hexagonal AgAl2LiO4 (#187) by GGA-PBEsol (remark: doubtful) → directional harmonic mean hole mass ⟨1/mh*⟩⁻¹ 2.124 m₀
monoclinic Mo3S2Se2Te2 (#8), under 4.5 GPa by r2SCAN+SOC → directional harmonic mean hole mass ⟨1/mh*⟩⁻¹ 0.804 m₀